1. AuCH5SBr3 [P1]: r2SCAN+rVV10 gold 5d density of states at the Fermi energy per eV per gold atom 0.15, carbon 2p density of states at the Fermi energy per eV per carbon atom 0.00, hydrogen 1s density of states at the Fermi energy per eV per hydrogen atom 0.00, sulfur 3p density of states at the Fermi energy per eV per sulfur atom 0.001, bromine 4p density of states at the Fermi energy per eV per bromine atom 0.099
2. NiCoS4 [P21/c]: DFT (r2SCAN) nickel 3d density of states at the Fermi energy per eV per nickel atom 0.058, cobalt 3d density of states at the Fermi energy per eV per cobalt atom 0.42, sulfur 3p density of states at the Fermi energy per eV per sulfur atom 0.11
3. HfCu2Ga2 [P4/nmm]: DFT (r2SCAN) hafnium 5d density of states at the Fermi energy per eV per hafnium atom 0.89, copper 3d density of states at the Fermi energy per eV per copper atom 0.11, gallium 4s density of states at the Fermi energy per eV per gallium atom 0.022, gallium 4p density of states at the Fermi energy per eV per gallium atom 0.26
4. InLi2 [Cmcm]: DFT (r2SCAN) indium 5s density of states at the Fermi energy per eV per indium atom 0.035, indium 5p density of states at the Fermi energy per eV per indium atom 0.59
5. TiYS3 [Pnma]: DFT (r2SCAN) yttrium 4d density of states at the Fermi energy per eV per yttrium atom 0.032, titanium 3d density of states at the Fermi energy per eV per titanium atom 0.56, sulfur 3p density of states at the Fermi energy per eV per sulfur atom 0.037
6. ScTiGa2 [P4/mmm]: DFT (r2SCAN) scandium 3d density of states at the Fermi energy per eV per scandium atom 0.82, titanium 3d density of states at the Fermi energy per eV per titanium atom 1.28, gallium 4s density of states at the Fermi energy per eV per gallium atom 0.028, gallium 4p density of states at the Fermi energy per eV per gallium atom 0.18
7. ScZn2In [P4/mmm]: DFT (r2SCAN) scandium 3d density of states at the Fermi energy per eV per scandium atom 1.33, zinc 3d density of states at the Fermi energy per eV per zinc atom 0.015, indium 5s density of states at the Fermi energy per eV per indium atom 0.019, indium 5p density of states at the Fermi energy per eV per indium atom 0.45
8. GaHf4C2Sb [P-6m2]: DFT (r2SCAN) hafnium 5d density of states at the Fermi energy per eV per hafnium atom 0.43, gallium 4s density of states at the Fermi energy per eV per gallium atom 0.020, gallium 4p density of states at the Fermi energy per eV per gallium atom 0.17, carbon 2p density of states at the Fermi energy per eV per carbon atom 0.066, antimony 5s density of states at the Fermi energy per eV per antimony atom 0.024, antimony 5p density of states at the Fermi energy per eV per antimony atom 0.57
9. Sc2NiP2 [P63/mmc]: DFT (r2SCAN) scandium 3d density of states at the Fermi energy per eV per scandium atom 0.54, nickel 3d density of states at the Fermi energy per eV per nickel atom 0.32, phosphorus 3p density of states at the Fermi energy per eV per phosphorus atom 0.084
10. AlPdTm [Pnma]: DFT (r2SCAN) thulium 5d density of states at the Fermi energy per eV per thulium atom 0.50, palladium 4d density of states at the Fermi energy per eV per palladium atom 0.12, aluminum 3p density of states at the Fermi energy per eV per aluminum atom 0.37
11. ZnAuAg [Cm]: DFT (r2SCAN) silver 4d density of states at the Fermi energy per eV per silver atom 0.044, gold 5d density of states at the Fermi energy per eV per gold atom 0.071, zinc 3d density of states at the Fermi energy per eV per zinc atom 0.005
12. Zn3Al5 [P-1]: DFT (r2SCAN) zinc 3d density of states at the Fermi energy per eV per zinc atom 0.015, aluminum 3p density of states at the Fermi energy per eV per aluminum atom 0.28
13. U2MnK2Se6 [C2/m]: r2SCAN+rVV10 manganese 3d density of states at the Fermi energy per eV per manganese atom 0.010, uranium 6d density of states at the Fermi energy per eV per uranium atom 0.066, uranium 5f density of states at the Fermi energy per eV per uranium atom 1.03, selenium 4p density of states at the Fermi energy per eV per selenium atom 0.050
14. Ca3Mg2Ni2As4 [P-3m1]: DFT (r2SCAN) calcium 3d density of states at the Fermi energy per eV per calcium atom 0.13, nickel 3d density of states at the Fermi energy per eV per nickel atom 1.17, arsenic 4s density of states at the Fermi energy per eV per arsenic atom 0.008, arsenic 4p density of states at the Fermi energy per eV per arsenic atom 0.27
15. BaSc2Pt2 [I4/mmm]: DFT (r2SCAN) barium 5d density of states at the Fermi energy per eV per barium atom 0.83, scandium 3d density of states at the Fermi energy per eV per scandium atom 0.94, platinum 5d density of states at the Fermi energy per eV per platinum atom 0.13
16. InAuBa [P-62m]: DFT (r2SCAN) barium 5d density of states at the Fermi energy per eV per barium atom 0.69, gold 5d density of states at the Fermi energy per eV per gold atom 0.076, indium 5s density of states at the Fermi energy per eV per indium atom 0.043, indium 5p density of states at the Fermi energy per eV per indium atom 0.82
17. Al12Zn3Ge [P4/mmm]: DFT (r2SCAN) zinc 3d density of states at the Fermi energy per eV per zinc atom 0.019, aluminum 3p density of states at the Fermi energy per eV per aluminum atom 0.25, germanium 4s density of states at the Fermi energy per eV per germanium atom 0.11, germanium 4p density of states at the Fermi energy per eV per germanium atom 0.27
18. Ni5Sc9Ge8 [Immm]: DFT (r2SCAN) scandium 3d density of states at the Fermi energy per eV per scandium atom 0.66, nickel 3d density of states at the Fermi energy per eV per nickel atom 0.37, germanium 4s density of states at the Fermi energy per eV per germanium atom 0.012, germanium 4p density of states at the Fermi energy per eV per germanium atom 0.17
19. ZnIr2B [Cmcm]: DFT (r2SCAN) iridium 5d density of states at the Fermi energy per eV per iridium atom 0.47, zinc 3d density of states at the Fermi energy per eV per zinc atom 0.017, boron 2p density of states at the Fermi energy per eV per boron atom 0.099
20. HoB6 [Pm-3m]: DFT (r2SCAN) holmium 5d density of states at the Fermi energy per eV per holmium atom 0.37, boron 2p density of states at the Fermi energy per eV per boron atom 0.059
21. SnNiNb [P6_3/mmc]: DFT (r2SCAN) niobium 4d density of states at the Fermi energy per eV per niobium atom 1.27, nickel 3d density of states at the Fermi energy per eV per nickel atom 0.55, tin 5s density of states at the Fermi energy per eV per tin atom 0.012, tin 5p density of states at the Fermi energy per eV per tin atom 0.12
22. Cu2Pt5Si [Pbam]: DFT (r2SCAN) platinum 5d density of states at the Fermi energy per eV per platinum atom 0.55, copper 3d density of states at the Fermi energy per eV per copper atom 0.33, silicon 3p density of states at the Fermi energy per eV per silicon atom 0.30
23. WTaB2 [Amm2]: DFT (r2SCAN) tantalum 5d density of states at the Fermi energy per eV per tantalum atom 0.52, tungsten 5d density of states at the Fermi energy per eV per tungsten atom 0.57, boron 2p density of states at the Fermi energy per eV per boron atom 0.088
24. RhMnS4 [P2_1/c]: DFT (r2SCAN) manganese 3d density of states at the Fermi energy per eV per manganese atom 0.070, rhodium 4d density of states at the Fermi energy per eV per rhodium atom 0.002, sulfur 3p density of states at the Fermi energy per eV per sulfur atom 0.004